First-principles data

compound  system  functional  remark  result
wurtzite-phase Al0.86Sc0.14N (0001) layer between two grounded Ta-terminated TaN (111) contacts  8-cation-plane alloy film, zigzag-chain minority-cation order, TaN (rock salt) strained to match, abrupt contacts, single-domain state, planes indexed from the contact P points away from  r2SCAN+rVV10  not checked against measurements; an electrode reconstructed  average Bader charge of the cations in cation plane 7 2.32 e; average Bader charge of the cations in cation plane 8 2.09 e
Cl-terminated Si0.5Ge0.5(100)-(2×1) (one Cl per dimer atom)  one impact of a neutral 35 eV Ar atom, 0° incidence, aimed 0.1 Å from the midpoint of the widest opening between the uppermost atoms, line of flight 1.85 Å from a Ge atom lying 1.2 Å beneath the top and 0.23 Å from another Ge atom lying 2.5 Å beneath the top, T_slab = 0 K, depths below the topmost host atom (negative above)  r2SCAN molecular dynamics  one trajectory, not a mean  potential energy gain after 234.2 fs 12.51 eV; potential energy gain after 276.2 fs 10.94 eV; potential energy gain after 360.2 fs 10.05 eV
amorphous oxide with a metal composition of In:Ga:Zn = 1:2:1  Ga atom (bonded to 4 O; 3.96 Å from the defect) at interstitial H (charge -1; as a hydroxyl; nearest metals Zn at 2.3 Å, Zn at 2.4 Å, Zn at 2.6 Å, Ga at 2.8 Å and Ga at 3.5 Å)  HSE06 on r2SCAN geometries  such values missed their lab check; a learned potential made the glass; metals trap two of the electrons, and in HSE06 such forms are almost never as stable as charge +1; includes a lasting rearrangement of the glass  ⁷¹Ga quadrupole coupling constant (C_Q) 24.9 MHz
Si(111) surface terminated by one H per top-layer Si, after replacement of 5.2 per nm² of the H by F  one impact of a neutral 50 eV Ar atom, normal impact, in-plane distance from the aim point 1.28 Å for F (height 1.6 Å) and 1.25 Å for Si (depth 0.1 Å), sample at 0 K, depths referenced to the topmost host atom, negative outward  r2SCAN molecular dynamics  one trajectory, not a mean  potential energy gain after 27.3 fs 6.26 eV; potential energy gain after 32.3 fs 10.43 eV; potential energy gain after 60.4 fs 24.83 eV; potential energy gain after 130.7 fs 34.03 eV; potential energy gain after 351.2 fs 25.38 eV; potential energy gain after 553.8 fs 19.19 eV
bare β-Si3N4(0001)  N atom (in C6H18N3Si; bonded to 2 C and Si, and to Si of the surface; N-C 1.49 Å, N-Si 2.09 Å, N-surface Si 1.80 Å) of reacted SiH(NMe2)3 (split into C6H18N3Si (on N and Si) and H (on N)), coverage 0.67 per nm²  r2SCAN+rVV10  the surface is metastable, as it has a lower form; other products may be lower  vertical offset Δz from the highest non-H atom of the pre-adsorption surface 1.5 Å
interstitial Ir in amorphous WO3  lowest-energy site per supercell, averaged over supercells  r2SCAN+rVV10 on r2SCAN geometries  not checked against measurements; a learned potential made the glass; charge or spin leaves the guest in some cells  E(+3/+2) - E_VBM 1.93 eV
Hf0.5Zr0.5O2 on SiO2/Si(001)  Zr atom (bonded to 6 O at 1.98 to 2.30 Å; 2.4 Å from the defect's centre; 3.2 Å into the amorphous Hf0.5Zr0.5O2 from the SiO2/Hf0.5Zr0.5O2 interface nearest the channel's lower face) at an O vacancy (charge +2; 0.9 Å into the amorphous Hf0.5Zr0.5O2 from the SiO2/Hf0.5Zr0.5O2 interface nearest the channel's lower face) in a stack  HSE06 ΔSCF  atoms' shifts narrowly missed their lab check; one small model of the interface; includes a wider rearrangement of the stack; atoms move off their sites; without the defect, a final state kept from drawing electrons into an empty level; a final state kept from drawing electrons into an empty level  Zr 3d binding energy shift with respect to the same atom without the defect 0.00 eV
clean NiSi(010) slab (Miller indices referred to the Pnma cell with b shortest)  C atom (bonded to H, 2 C and Co, and to Si of the surface) of intact adsorbed CoCp(CO)2, surface coverage 0.89 nm⁻²  r2SCAN ΔSCF on r2SCAN+rVV10 geometries  not checked against measurements; the thin slab distorts; the surface is metastable, as it has a lower form; partly dissociated, with a bond stretched by over 18%  core-level C 1s binding-energy shift (relative to C bonded to H, 2 C and Co in gaseous CoCp(CO)2, after adding the adsorbate-free surface's work function) -2.26 eV; initial-state part of the C 1s shift (relative to C bonded to H, 2 C and Co in gaseous CoCp(CO)2, after adding the adsorbate-free surface's work function) 0.48 eV; final-state (screening) part of the C 1s shift (relative to C bonded to H, 2 C and Co in gaseous CoCp(CO)2, after adding the adsorbate-free surface's work function) -2.74 eV
reaction Ir(C2H4)2(acac)* → Ir(CH3C(O)CC(CH3)O)(C2H4)2* + H* on Ir(211) precovered with 2.2 B per nm²  1.82 nm² cell, acac: acetylacetonate  harmonic transition-state theory on rev-vdW-DF2  this method missed its lab check on clean surfaces' barriers; may be too fast, as any rise to the separated fragments isn't counted  log10 of the reaction probability per gas-surface collision at 300 °C 0.0
a 6-atom Sb cluster on Rh(111)  lowest form found, unreacted with the surface  RPBE  the same calculation in r2SCAN+rVV10 missed its lab check; a larger cell may hold a lower, longer shape  E_b/n relative to isolated adatoms (positive = attractive) -0.15 eV; E_(N−1) + E_1 − E_N (adsorbed clusters and isolated adatom) -0.50 eV; E_b/n relative to isolated gas-phase atoms (positive = bound) 3.83 eV; energy to split into supported clusters of 4 and 2 atoms -0.66 eV; energy to split into supported clusters of 3 and 3 atoms -0.76 eV
amorphous InGaZnO4 with a surface OH density of 6.9 nm⁻²  band of the twist of CH2 bonded to C and O (3 modes per cell) at the reacting site after the step O-H* + Si(OEt)4 → O-Si(OEt)3* + EtOH, computational cell 1.2 nm² in area  PBEsol  not checked against measurements; one small patch, and a learned potential made the glass; the product may have lower forms; rough, from few k-points  IR band intensity per simulation cell (sum over both field directions parallel to the surface) 22 km/mol
a single Fe adatom at an A step (with a square microfacet) of Os(0001)  -  RPBE  the same calculation in r2SCAN+rVV10 missed its lab check on barriers  diffusion barrier for hops on the terrace above the step 0.297 eV; E_d for hopping along the lower side of the step edge 0.836 eV; hopping barrier for interlayer transport down the step, measured from the upper-edge site 0.479 eV; ΔE_ES for the hopping mechanism, E_TS(descent) − E_TS(terrace) 0.200 eV